DFT results

Formula, System, Functional, Remark, "Surface stress σs parallel to the 7.22 Å side of the cell (+ tensile, − compressive) [N/m]", Surface stress perpendicular to the 7.22 Å cell edge (tensile positive) [N/m], Absolute shear surface stress along the 7.22 Å lattice vector [N/m]
"substrate-free ZrO₂ film 8 cation layers thick, cut parallel to the (111) plane of the non-polar Pbcn crystal", "indexed on a 5.0 × 5.6 × 5.2 Å cell, bare", r2SCAN+rVV10, not checked against measurements; the Pbcn crystal isn't quite a minimum; it may have no barrier to the lower form; only metastable, 2.10, 1.60, 0.28